1. the gas-phase dissociative electron attachment e⁻ + CF3CF=CHF → CF3CFCH + F⁻, parent molecule: (Z)-1,2,3,3,3-pentafluoropropene: r2SCAN-D4//ωB97X-D3(BJ) (remark: not checked against measurements) thermodynamic threshold energy at 0 K 1.81 eV
2. CN(ads) on PtSi(011) (b < a < c setting) with outermost Si layer: rev-vdW-DF2 (remark: this method missed its lab check) E_form (ref. CH4(g), NH3(g), H2(g)) 2.29 eV
3. the reaction W(OH)Cl4* + H* → WCl4* + H2O* on W(110): rev-vdW-DF2 (remark: this method missed its lab check; only an estimate, as no saddle converged) reaction barrier referenced to the separately adsorbed reactants 1.44 eV
4. GaInO4Zn in P2/m, Mg-on-Zn substitution adjacent to a Zn vacancy defect (Mg_Zn–Vac_Zn), Ga and Zn ordered in rows, charge -1, spin 1/2, about C1 symmetry, nucleus: Ga with 5 O at 1.87 to 2.15 Å, 1.89 Å from the atom with the most spin: HSE06 (remark: this charge is never the stable one; the isotropic part lacks core polarization) isotropic hf interaction constant a of ⁶⁹Ga -96.1 MHz, ⁶⁹Ga anisotropic hyperfine parameter b (A∥ = a + 2b) -1.05 MHz
5. the gas-phase addition MoO2Br2 + H2O → MoO(OH)2Br2: transition-state theory with Eckart tunneling on ωB97M-V//ωB97X-D3(BJ) (remark: not checked against measurements; may be far slower at low pressure) log₁₀ of the rate coefficient in cm³ molecule⁻¹ s⁻¹ at 100 °C in the high-pressure limit -24.4, log₁₀ of the rate coefficient in cm³ molecule⁻¹ s⁻¹ at 200 °C in the high-pressure limit -22.3, log₁₀ of the rate coefficient in cm³ molecule⁻¹ s⁻¹ at 300 °C in the high-pressure limit -20.8, log₁₀ of the rate coefficient in cm³ molecule⁻¹ s⁻¹ at 400 °C in the high-pressure limit -19.7
6. complex of one oxygen vacancy and 2 hydrogen atoms near the a-SiO2/a-InGaZnO4 interface, d_int = 1.6 Å (in a-SiO2, from interface #1): HISS (remark: one site in one model; includes a wider rearrangement of the stack; its depth differs with its charge; not checked against measurements) E_bind(2 H) referenced to free atoms, positive for binding, q = +2 for both initial and final states 5.90 eV, −ΔE for the capture of 2 free H atoms, EF at the CBM of a-InGaZnO4 5.90 eV
7. gas-phase reaction AsH2(OH) → AsH2 + OH: a collision-limit estimate on CCSD(T)//PBE0-D3(BJ) (remark: not checked against measurements) log10 of an upper bound on the high-pressure rate constant in s⁻¹ at 200 °C -17.3, log10 of an upper bound on the high-pressure rate constant in s⁻¹ at 300 °C -11.3, log10 of an upper bound on the high-pressure rate constant in s⁻¹ at 400 °C -7.0
8. wurtzite AlN with Gd on 8.33% of the cation sites, (0001) film at +2% biaxial strain, one quasi-random Al44Gd4N48 cell: LDA (remark: not checked against measurements) low-frequency dielectric constant for E ⊥ c, clamped cell 9.24, static dielectric constant along c at fixed strain 11.35
9. amorphous HfO2 between TiN(001) electrodes with 5.2 more O per nm², O atom (bonded to 1 Ti at 1.90 Å and 2 Hf at 1.98 to 2.38 Å; 3.0 Å from the defect's centre; 2.3 Å into the amorphous HfO2 from the electrode's outer plane) at interstitial Cl (2.3 Å into the amorphous HfO2 from the electrode's outer plane) in a stack: PBEsol ΔSCF on r2SCAN geometries (remark: atoms' shifts narrowly missed their lab check; one small model of the interface; the stack has a lower, rebuilt form; includes a wider rearrangement of the stack; the shift's zero is unsure by a few tenths of an eV) ΔBE(O 1s) vs. the defect-free a-HfO2 average at 3–5.5 Å from the metal -0.36 eV, O 1s binding energy shift due to initial-state effects, taking as reference the mean line 3 to 5.5 Å from the metal in the defect-free amorphous HfO2 layer 0.15 eV, final-state (screening) contribution to the O 1s binding-energy shift with respect to the mean peak position 3–5.5 Å from the metal in amorphous HfO2 without the defect -0.51 eV
10. interstitial F solute at the [1-10] Σ11 (113) symmetric tilt grain boundary in C1 NiSi2, 1 solute atom per 0.72 nm²: PBEsol (remark: not checked against measurements) effect of solute on work of separation, per solute atom, Rice-Wang (positive = cohesion-enhancing, negative = embrittling), without solute rearrangement to other surface sites -1.07 eV
11. gas-phase ion-pair dissociation e⁻ + CrOBr → CrBr⁺ + O⁻ + e⁻: B2GP-PLYP-D3(BJ)//ωB97X-D3(BJ) (remark: not checked against measurements; spin-contaminated) thermodynamic threshold energy at 0 K 11.31 eV
12. loss of one Br atom from adsorbed MoO2Br2 to the Mo(110) surface, leaving MoO2Br* and Br*, at a hydrogen precoverage of 5.3 atoms per nm², slab area 1.12 × 10⁻¹⁴ cm² per cell: harmonic transition-state theory on r2SCAN+rVV10//rev-vdW-DF2 (remark: the same calculation in rev-vdW-DF2 missed its lab check on clean surfaces' barriers; may be too fast, as any rise to the separated fragments isn't counted) log10 of the reactive uptake coefficient at 300 °C, excluding site blocking by the layer 0.0
13. single Sn atom on freestanding 1H-MoS2 monolayer with one S vacancy in the top S layer, adsorbed from above, 80-atom sheet supercell: HSE06+rVV10 on r2SCAN+rVV10 geometries HOMO energy referenced to vacuum at the atom-bearing face -5.99 eV, LUMO energy relative to the vacuum level on the atom's side -4.84 eV
14. Y-substituted wurtzite Al0.75Sc0.25N (12.5% cation-site substitution), zero external stress, random alloy modelled by one Al30Sc12Y6N48 SQS: r2SCAN low-frequency dielectric constant for E ⊥ c, clamped cell 10.05, static dielectric constant along c at fixed strain 14.22
15. TiN(100) (clean surface), reaction [C4H7O]* + Ru(tmm)(CO)3 → [C4H7O]Ru(tmm)(CO)2* + CO (Ru(tmm)(CO)3 = tricarbonyl(trimethylenemethane)ruthenium) at a full inhibitor layer of butanal (bound by butanal → C4H7O* + ½ H2; 5.6 per nm²), less one molecule per cell,, 1.78 nm² of surface per supercell: r2SCAN+rVV10 (remark: not checked against measurements; from a constrained structure, not a true saddle) ETS − E(separated reactants) 1.76 eV, energy barrier with respect to the adsorbed state 2.34 eV
16. cubic O3Sc2 in Ia-3, vacancy-mediated C diffusion on the O sublattice, path: the lowest for long-range travel, charge 0: r2SCAN (remark: not checked against measurements) diffusion barrier 2.44 eV
17. N on O's site in amorphous In-Ga-Zn oxide (In:Ga:Zn = 5:1:6), at an O site originally bonded to Zn at 1.90 Å, Zn at 1.93 Å, In at 2.09 Å: HISS (remark: a learned potential made the glass; not checked against measurements, and a related check on crystals missed; one site in one model) charge-state transition level (+/−) under the CBM 1.07 eV, charge-state transition level (+/−) referenced to the VBM 2.03 eV
18. O3W in P21/c, interstitial H atom (H_i): r2SCAN minimum H–O interatomic distance in charge state +1 1.00 Å
19. the gas-phase reaction WI3 → WI2 + I: a collision-limit estimate on ωB97M-V//PBE0-D3(BJ) with Lindemann falloff (remark: not checked against measurements) log10 of the upper-bound first-order rate constant (s⁻¹) at 300 °C under 100 Pa of N2 -12.0
20. Ni(CH5N)(H2O)5²⁺ (aq), octahedral, triplet, ligand bound by 1 amine N; ligand, in any protonation state: methylamine: B3LYP-D4/C-PCM with 12 explicit outer waters Ni–N(ligand amine) distance (mean) 2.083 Å, average Ni–Ow bond distance 2.128 Å, nHB donated to outer-shell waters 10, number of hydrogen bonds donated to the solute by outer-shell water molecules 5
21. clean silicon (100) surface with p(2×2) dimer buckling, band of the Si-O stretch of O bonded to Mo and Si (mixed with the Mo-O stretch of O bonded to Mo and Si; one mode per cell) at the reacting site after the step MoO2Cl2 → MoO2Cl* + Cl*, computational cell 1.2 nm² in area: rev-vdW-DF2 (remark: the product may have lower forms) harm. freq. 730 cm⁻¹
22. Ru substituting for Al at the coincidence interface of RuAl(110) with Ti-terminated TiN(111), substituting on the most open Al site, one antisite atom per 1.64 nm², matched at 13:21 surface cells, rotated by 11.3°, TiN strained by 1.7% and -1.2%: r2SCAN (remark: not checked against measurements; an idealized interface, with no sites tried inside the TiN) solute segregation energy, referenced to a substitutional site in bulk RuAl (negative values favour segregation) -0.40 eV
23. the reaction SiH3Br* → SiH2Br* + H* on Si-terminated Mo3Si(110): rev-vdW-DF2 (remark: not checked against measurements) energy change of the surface reaction, each species adsorbed on its own 0.22 eV
24. elementary step HCl* + O* → OH* + Cl* on TaSi2(10-12) with Si termination: harmonic transition-state theory on RPBE//rev-vdW-DF2 (remark: the surface itself rearranges) log10 of the forward reaction rate per site in s⁻¹ at unit coverages and 200 °C 7.0, log10 of the forward reaction rate per site in s⁻¹ at unit coverages and 300 °C 7.7, log10 of the forward reaction rate per site in s⁻¹ at unit coverages and 400 °C 8.2, log10 of the backward rate constant in site⁻¹ s⁻¹ at 300 °C and unit coverages 5.0
25. N3Ta4 in I4/mmm, Cu-on-N substitution (Cu_N), ordered alloy, lowest of the nonequivalent lattice sites: optB86b-vdW on r2SCAN geometries (remark: not checked against measurements) E_sol(Cu) vs. bulk Cu and N2 5.72 eV
26. reaction Ru(dmpd)2* → Ru(CH3C(CH)CHC(CH2)CH3)(dmpd)* + H* on Ru(0001) precovered with 10.1 H per nm², 1.59 nm² cell, dmpd: 2,4-dimethylpentadienyl: rev-vdW-DF2 (remark: this method missed its lab check on clean surfaces' barriers; the barrier may be too high, as the path starts above the reactants' lowest state; the search may have missed a lower arrangement of the layer; any barrier to entering the layer is left out; only an estimate, as no saddle converged) ETS − E(gas-phase reactant) -0.23 eV
27. GaN in the NaCl (B1) structure containing 12.5% calcium and 12.5% hafnium on the metal sites, zero external stress, random alloy modelled by one Ga36Ca6Hf6N48 SQS: LDA (remark: not checked against measurements) a lattice parameter 4.405 Å
28. elementary step Al(CH3)2BrCl* → Al(CH3)2Cl* + Br* at the Al/Sc-terminated (111) surface of Al3Sc: harmonic transition-state theory on rev-vdW-DF2 (remark: this method missed its lab check on barriers) log10 of the forward rate constant in s⁻¹ at 200 °C 11.6, log10 of the forward rate constant in s⁻¹ at 300 °C 11.8, log10 of the forward rate constant in s⁻¹ at 400 °C 11.9, log10 of the backward rate constant in site⁻¹ s⁻¹ at 300 °C and unit coverages 8.4
29. B3-type AlN with cation-site occupancies of 12.5% Mg and 12.5% Sn, zero external stress, random alloy modelled by one Al36Mg6Sn6N48 SQS: LDA (remark: not checked against measurements) ΔE vs. wurtzite (B4) 15.1 meV per formula unit
30. gaseous EtSH, name: ethanethiol: B2GP-PLYP-D3(BJ)//ωB97X-D3(BJ) (remark: not checked against measurements; the ion is at best metastable) adiabatic electron affinity (AEA) with the anion as a loose complex of fragments -0.68 eV, vertical electron detachment energy of the weakly bound anionic fragment complex 2.35 eV
31. rutile O2Sn, N-on-O substitution (N_O): HSE06 (remark: this charge state isn't settled) minimum N–Sn interatomic distance in charge state +1 2.11 Å, off-center displacement of N (charge state +1) 0.12 Å, minimum N–Sn interatomic distance in charge state 0 2.11 Å, off-center displacement of N (charge state 0) 0.02 Å, minimum N–Sn interatomic distance in charge state -1 2.00 Å, off-center displacement of N (charge state -1) 0.01 Å
32. Co3O4 in Fd-3m: RPBE//rev-vdW-DF2 (remark: open d shells are described poorly without a U; on a k-mesh that can miss the band edges) theoretical band gap Eg 0.56 eV